When Sr6ZrO8 (space group Fm-3m, #225) is calculated with r2SCAN with HSE06 band edges, the p-type pinning level above the valence band edge is 1.38 eV and the n-type doping limit below the CBM is -0.07 eV.
When α-Bi2Mo3O12 is calculated with r2SCAN with HSE06 band edges, the p-type pinning level above the valence band edge is 1.83 eV and the n-type doping limit below the CBM is 0.73 eV.
We ran r2SCAN with HSE06 band edges on antiperovskite Ca3SnO (space group Pm-3m, #221) and found that its p-type pinning level above the valence band edge is -1.34 eV and its n-type doping limit below the CBM is -0.60 eV.
We ran r2SCAN+rVV10 with HSE06 band edges on Rb2AgAs3Se6 (space group P21/c) (remark: only lower bounds) and found that its p-type pinning level above the valence band edge is -0.07 eV and its n-type doping limit below the CBM is 0.64 eV.
We ran r2SCAN with HSE06 band edges on Cu2ZnSiTeS3 (space group Cm, #8) and found that its p-type pinning level above the valence band edge is 0.04 eV and its n-type doping limit below the CBM is 1.18 eV.
We ran r2SCAN+rVV10 with HSE06 band edges on Cs2LiScCl6 (space group R-3m, #166) (remark: only lower bounds) and found that its p-type pinning level above the valence band edge is 0.37 eV and its n-type doping limit below the CBM is 0.12 eV.
We ran r2SCAN with HSE06 band edges on 8H-ZnS and found that its p-type pinning level above the valence band edge is -0.34 eV and its n-type doping limit below the CBM is 0.16 eV.
We ran r2SCAN+rVV10 with HSE06 band edges on BaCaMgSbP (space group Cmc21, #36) and found that its p-type pinning level above the valence band edge is -0.02 eV and its n-type doping limit below the CBM is -0.55 eV.
When double perovskite La2ZnPtO6 is calculated with r2SCAN with HSE06 band edges (remark: only lower bounds), the p-type pinning level above the valence band edge is 0.57 eV and the n-type doping limit below the CBM is 1.40 eV.
When Rb2Cu2TiS4 (space group P42/mcm) is calculated with r2SCAN with HSE06 band edges (remark: only lower bounds), the p-type pinning level above the valence band edge is 0.08 eV and the n-type doping limit below the CBM is 0.49 eV.
When La5O2NS4 (space group C2/m, #12) is calculated with r2SCAN with HSE06 band edges, the p-type pinning level above the valence band edge is 1.54 eV and the n-type doping limit below the CBM is 0.13 eV.
We ran r2SCAN with HSE06 band edges on HgP2 (space group Pna21) and found that its p-type pinning level above the valence band edge is -0.23 eV and its n-type doping limit below the CBM is 0.48 eV.
When Al2SbAs (space group P-4m2, #115) is calculated with r2SCAN+rVV10 with HSE06 band edges, the p-type pinning level above the valence band edge is -0.49 eV and the n-type doping limit below the CBM is -0.63 eV.
When Cu2HgGeTe2Se2 (space group C2, #5) is calculated with r2SCAN+rVV10 with HSE06 band edges, the p-type pinning level above the valence band edge is -0.14 eV and the n-type doping limit below the CBM is 0.01 eV.
When Be2GeSiAs4 (space group I-4, #82) is calculated with r2SCAN with HSE06 band edges, the p-type pinning level above the valence band edge is -0.41 eV and the n-type doping limit below the CBM is -0.03 eV.
We ran r2SCAN with HSE06 band edges on Y2(CN2)3 (space group R-3c) and found that its p-type pinning level above the valence band edge is 2.13 eV and its n-type doping limit below the CBM is 0.61 eV.
We ran r2SCAN with HSE06 band edges on LiAsF6 (space group R-3) (remark: only lower bounds) and found that its p-type pinning level above the valence band edge is 0.76 eV and its n-type doping limit below the CBM is 1.91 eV.
We ran r2SCAN with HSE06 band edges on LaCuS2 (space group P21/c) and found that its p-type pinning level above the valence band edge is 0.03 eV and its n-type doping limit below the CBM is 1.08 eV.
We ran r2SCAN with HSE06 band edges on brannerite-type MgV2O6 and found that its p-type pinning level above the valence band edge is 1.86 eV and its n-type doping limit below the CBM is 0.66 eV.
When Sr3GaN3 (space group P63/m, #176) is calculated with r2SCAN with HSE06 band edges, the p-type pinning level above the valence band edge is 1.01 eV and the n-type doping limit below the CBM is -1.36 eV.
We ran r2SCAN+rVV10 with HSE06 band edges on Ag2Ga2TeSe3 (space group C2, #5) and found that its p-type pinning level above the valence band edge is -0.03 eV and its n-type doping limit below the CBM is 0.43 eV.
We ran r2SCAN with HSE06 band edges on BiRuSe (space group P21/c, #14) and found that its p-type pinning level above the valence band edge is -0.11 eV and its n-type doping limit below the CBM is -0.59 eV.
When LaAs2 (space group Cc, #9) is calculated with r2SCAN with HSE06 band edges, the p-type pinning level above the valence band edge is -0.19 eV.
We ran r2SCAN with HSE06 band edges on MgCN2 (space group P63/mmc) (remark: only lower bounds) and found that its p-type pinning level above the valence band edge is 1.23 eV and its n-type doping limit below the CBM is 0.69 eV.